Computed values

Adsorbed atomic N on the (111) surface of Cu [Fm-3m] (unreconstructed, with the B step (close-packed, with a triangular microfacet), on the vicinal (332) surface with terraces 11.7 Å wide, one N per 7.6 Å of step, with N at the step, bonded to 1 Cu of the step's edge, 1 Cu of the terrace and 2 Cu of the step's foot) was studied in RPBE on rescaled PBEsol geometries (remark: not checked against measurements), where its energy relative to the most stable terrace site equals -0.08 eV.